Simulation summary

DFT (r2SCAN) run on double perovskite LiBa2ReO6 finished: energy of formation = -2.6 eV per atom
HISS+SOC run on InGa3AlSb5 (R3m) finished: computed smallest direct gap = 0.455 eV